First-principles data

Formula, Symmetry, Case, Method, Remark, Result
wurtzite ZnO, P63mc, "vacancy of Zn next to interstitial H, charge -1, atom: Zn with 4 O at 1.90 to 2.04 Å, 3.1 Å from the defect", r²SCAN, -, ground-state q_Bader(Zn) 1.27 e; Bader charge difference Δq of Zn (defective minus pristine crystal) 0.00 e
clean amorphous InGaZnO4, -, "surface Zn atom (bonded to 3 O, and to F of the adsorbate; 1.7 Å below the adsorbate-free surface's top heavy atom) beside intact adsorbed SiF4, θ = 0.86 nm⁻²", r2SCAN on r2SCAN+rVV10 geometries, "one small patch, and a learned potential made the glass", "Bader atomic charge q(Zn) in the electronic ground state 1.32 e; Q_Bader of Zn (final state, incl. core-hole charge) 1.91 e"